Simulation summary

In experiments on NaNO2 (Imm2), the optical gap is 3.14 eV (293 K).
Task: estimate the HSE06 result for NaNO2 in Imm2, no. 44.
Answer: calculated minimum vertical gap between the valence and conduction bands 4.55 eV